Computed values

[rev-vdW-DF2] AlH(N(CH3)2) adsorbed on Al-terminated D023-ZrAl3(110): shortest bond from adsorbate Al to surface Zr = 2.81 Å, shortest bond from adsorbate Al to surface Al = 2.85 Å, shortest bond from adsorbate N to surface Al = 2.00 Å, Al-N bond length within the adsorbate = 1.99 Å, C-N bond length within the adsorbate = 1.48 Å, Al-H bond length within the adsorbate = 1.61 Å